| compound | symmetry | system | functional | shortest Ru–P bond length, q = +1 [Å] | off-centre displacement of the Ru atom at charge +1 [Å] | shortest Ru–P bond length, q = 0 [Å] | off-centre displacement of the Ru atom at charge 0 [Å] | shortest Ru–P bond length, q = -1 [Å] | off-centre displacement of the Ru atom at charge -1 [Å] |
|---|---|---|---|---|---|---|---|---|---|
| GaAl3P4 | P-43m | Ru replacing Al (Ru_Al), chemically ordered alloy | DD-RSH-CAM | 2.27 | 0.02 | 2.29 | 0.09 | 2.33 | 0.00 |